DFT results

Task: estimate the r2SCAN meta-GGA result for MnAcTeO₆ in P-31m, no. 162 (remark: not the ground state).
Answer: magnetic moment 0.33 μB per atom